Pt4AgTe8 [I-4m2, tetragonal], selenium-on-tellurium substitution (SeTe) (4-fold site), sublattice concentration 1/16 / DFT-LDA / electronic DOS in a window of about ±0.4 eV centered on the Fermi energy: 0.429 states/eV per atom
Ta2Mo3 [R-3m, rhombohedral] / r²SCAN / electronic DOS in a window of about ±0.4 eV centered on the Fermi energy: 0.474 states/eV per atom
YAgIn5 [P4/mmm] / LDA (VWN) / electronic DOS in a window of about ±0.4 eV centered on the Fermi energy: 0.438 states/eV per atom
Ti2Sn [I4/mmm, tetragonal], neutral interstitial oxygen (O_i), supercell size: 27 atoms / DFT-LDA / electronic DOS in a window of about ±0.4 eV centered on the Fermi energy: 0.952 states/eV per atom